Calculated properties

[r2SCAN] nitrogen incorporated interstitially at the coincidence phase boundary between (111)-oriented CoSi₂ and (111)-oriented cubic (3C) SiC with each terminated by Si, 1.10 nm² of interface per solute atom, surface cell ratio 9:13, relative rotation 13.9°, residual SiC strain 1.5% / 1.5% (remark: not checked against measurements; an idealized interface, with no sites tried inside the SiC): ΔE_seg for the preferred segregation site, vs an interstitial site in bulk CoSi₂ (<0 = bound) = -2.27 eV
[rev-vdW-DF2] one substitutional chlorine atom on the molybdenum sublattice 2.4 Å below the hexagonal MoSi₂(101̄1) surface terminated by silicon, Cl shifts off the site during geometry optimization (remark: this method missed its lab check on pure metals; metastable, as a structure with a displaced host atom lies over 1 eV lower; reference state: a host atom moved far off its site): segregation energy E_seg with respect to the same type of site at a depth of 4.6 Å (negative if this site is favoured) = 0.03 eV